First-principles data

r²SCAN+rVV10 gives thiophene adsorbed on W(110), with half a layer of O in threefold hollows (2×1) (coverage 0.88 × 10¹⁴ cm⁻², molecular state) a shortest bond from adsorbate S to surface W of 2.75 Å and a largest change in S-C bond length on adsorption of 0.022 Å.